{"formula": "ordinary carbon-carbon bond near the boundary between SiO₂ and the polar faces of the 4H polytype of SiC (model 4)", "case": "1.1 Å into the 4H-SiC from interface 1, the Si face, (0001), of 4H-SiC against SiO2, total charge 0, reaction: C-C + H2O → C-OH + H-C", "xc": "HISS", "remark": "one path at one site in one model; not checked against measurements", "Ea,fwd [eV]": 3.44, "reverse reaction barrier [eV]": 2.41, "energy change of the reaction (products minus reactants) [eV]": 1.03}
{"formula": "reaction of gaseous RuH₂(PF₃)₄ with 6 Al(C₂H₅)₃(g) to give solid RuAl₆, 4 PF₃(g), 18 C₂H₄(g) and 10 H₂(g)", "xc": "r2SCAN+rVV10//rev-vdW-DF2", "remark": "this method missed its lab check, putting depositions too far uphill", "ΔG_rxn (200 °C, each gas at 1 bar) [eV]": 0.18}
{"formula": "amorphous MgAl2O4", "case": "one Ar atom, at one cell's bottleneck, in a ring of 3 Al, 3 Mg and 6 O atoms, centred 1.5 Å from the nearest atom of the undisturbed glass, closest contact Ar to Mg 2.57 Å", "xc": "rev-vdW-DF2 on r2SCAN+rVV10 geometries", "remark": "not checked against measurements; a learned potential made the glass; bonds of the glass change", "ETS − E_gas for permeation (TS: highest point of the easiest path through the glass, gas: free-gas reference state) [eV]": 4.44, "migration energy Em (deepest site to the peak of the lowest-barrier path across the glass) [eV]": 2.91}
{"formula": "(101) surface of α-cristobalite SiO₂ with 4.9 Q³ silanols/nm²", "case": "band of the O-H stretch of OH bonded to Si (one mode per cell) at the reacting site before the step O-SiMe3* + Sn(NMe2)4 → O-Sn(NMe2)3* + SiMe3(NMe2) (earlier: SiMe3(NMe2) binds at O-H and loses NMe2 as HNMe2), cell area 1.6 nm²", "xc": "r2SCAN+rVV10", "remark": "such values missed their lab check in r2SCAN+rVV10", "harmonic frequency [cm^-1]": 3783, "anharmonic frequency (Morse estimate) [cm^-1]": 3595, "harmonic frequency with H replaced by D [cm^-1]": 2755}
{"formula": "additional N atom in a-Ru₃₇Ta₃₇N₂₆", "case": "in one cell, at the highest saddle of the easiest endless path, with nearby atoms Ta 2.00, Ru 2.08, Ru 2.08, Ta 2.32, Ta 2.35 Å away", "xc": "r²SCAN", "remark": "a learned potential made the glass; no mode is imaginary here, as the unstable one also moves the host", "N vibrational frequency (frozen host, lowest of three modes) [cm^-1]": 169, "vibrational wavenumber of N in the frozen host (intermediate of three modes) [cm^-1]": 469, "highest of the three normal-mode frequencies of nitrogen in a rigid host [cm^-1]": 604}
{"formula": "reaction Cu(hfac)2(g) + 8 HCHO(g) → Cu(s) + 3 C2H2(g) + 12 CO(g) + 12 HF(g)", "case": "hfac: hexafluoroacetylacetonate", "xc": "r2SCAN+rVV10//rev-vdW-DF2", "remark": "this method missed its lab check, putting depositions too far uphill", "electronic contribution to the reaction energy [eV]": 8.78, "ΔG_rxn (200 °C, each gas at 1 bar) [eV]": -5.44, "ΔG_rxn (300 °C, each gas at 1 bar) [eV]": -8.18, "ΔG_rxn (400 °C, each gas at 1 bar) [eV]": -10.93}
{"formula": "Ga₂O₃ in the amorphous phase", "case": "Ga atom (bonded to 5 O; 3.32 Å from the defect) at an O vacancy holding one H (charge -1; as H on metal; the missing O was bonded to 3 Ga; nearest metals Ga at 1.5 Å, Ga at 1.7 Å, Ga at 2.0 Å, Ga at 3.1 Å and Ga at 3.3 Å)", "xc": "HSE06 on r2SCAN geometries", "remark": "such values missed their lab check; a learned potential made the glass; metals trap two of the electrons", "⁷¹Ga NMR quadrupolar coupling parameter C_Q [MHz]": -11.4}
{"formula": "Pd 6-mer on clean Si(100) reconstructed p(2×2) with buckled dimers", "case": "most stable configuration found, no reaction with the surface", "xc": "HSE06+D3(BJ)//r2SCAN+rVV10", "remark": "the same calculation in r2SCAN+rVV10 missed its lab check; an atom lies within the surface; a larger cell may hold a lower, longer shape; rests on an intact structure that is metastable against reacting with the surface; the flat form isn't level", "mean adsorption energy per atom relative to free atoms (positive = exothermic) [eV]": 3.93, "fragmentation energy into adsorbed clusters of 4 and 2 atoms [eV]": 0.18}